Calculated properties

Compound	Space group	System	Method	Remark	Result
Ba3Al2Sn2	-	slab model of the (100) surface, ~11 Å thick, outermost Al replaced by Ga	hybrid DFT (HSE06)	-	N(E) within ~0.2 eV of EF 0.648 states/eV per atom
Sr3MgAl8	R3m, no. 160	Tl dopant on an Al site (site 2 of 4), 1 of 32 replaced	AM05	doubtful: it includes the strain energy of another functional's geometry	energy of substitution 0.15 eV
Hg2Zn2S3Te	P3m1	(11-20) surface, 10.1 Å film	DFT (r2SCAN)	-	surface formation energy 0.09 J m⁻²
YScAl2N4	C2/m	neutral Y-on-Sc antisite, 32-atom cell, from the pure elements	hybrid DFT (HSE06)	doubtful: it includes the strain energy of another functional's geometry	defect formation energy 1.19 eV
ordered Ga0.5Al0.5P	R-3m, no. 166	(11-20) surface plane, 3.8 Å thin film	r2SCAN+rVV10	-	conduction band minimum below the vacuum level 4.45 eV
La3In4Ge	I4/mcm	Si substituting for Ge, 1 in 4	MS-PBEl	doubtful: it includes the strain energy of another functional's geometry	energy of substitution 0.59 eV
NiSnSb	R-3m, no. 166	-	DFT (r2SCAN)	-	N(E) within ~0.2 eV of EF 0.481 states/eV per atom
Mn3O4	I4_1/a, no. 88	neutral missing O atom, in the oxygen-rich limit, using a cell of 28 atoms	hybrid DFT (HSE06)	doubtful: it includes the strain energy of another functional's geometry	defect formation energy 4.16 eV
SrMg2In6	Immm, no. 71	neutral missing In atom (5-fold site), supercell of 36 atoms	r2SCAN-L	doubtful: a label or description may not fit the structure that was computed	N(E) within ~0.4 eV of EF 0.395 states/eV per atom
Nb4Pd5Pt	Amm2, no. 38	-	DFT (PBEsol)	-	N(E) within ~0.4 eV of EF 0.723 states/eV per atom; mixing enthalpy with respect to I4/mmm Nb2Pt3 and I4/mmm Nb2Pd3 7.920 meV per atom
CaP3	C2/m, no. 12	(110) surface plane, 10.6 Å thin film	DFT (PBEsol)	-	vacuum work function 3.96 eV
Sc4TeSe	Cmcm	-	DFT (PBEsol)	-	V/N 20.4 Å³ per atom
Al6Ge5	R-3c	Sb substituting for Ge (6-fold site), 1 in 30	BEEF-vdW	doubtful: it includes the strain energy of another functional's geometry	energy of substitution 0.70 eV
TiAu9	C2/m, no. 12	Pd dopant on an Au site (site 2 of 5), 1 of 27 replaced	hybrid DFT (HSE06)	-	N(E) within ~0.4 eV of EF 0.354 states/eV per atom
Pt2CuAl2	P4/mbm, no. 127	neutral missing Al atom, 30-atom supercell, elemental reference states	OFR2	doubtful: it includes the strain energy of another functional's geometry	defect formation energy 2.31 eV
Ti2Ag3	P4/nmm, no. 129	(110) surface plane, 4.7 Å thin film	hybrid DFT (HSE06)	-	N(E) within ~0.2 eV of EF 0.422 states/eV per atom; electron spin polarization in an energy window around EF -2.56 %; maximum spin magnetic moment on a single atom 1.593 μB